DFT results

HSE06 on r2SCAN geometries gives a Ga atom (neighbours O at 1.76, 1.86, 1.90 and 2.13 Å; nearest metal Zn at 2.76 Å; 2.57 Å from the defect) at an O vacancy (charge +2; the missing O was bonded to 1 In and 2 Ga; nearest metals In at 2.1 Å, Ga at 2.6 Å, Ga at 2.6 Å, In at 3.3 Å and Zn at 3.4 Å) in low-density amorphous InGaZnO₄ (5.53 g/cm³) (remark: such values missed their lab check; a learned potential made the glass) a ⁷¹Ga quadrupolar coupling constant C_Q of 44.1 MHz and a η (EFG) of 0.75.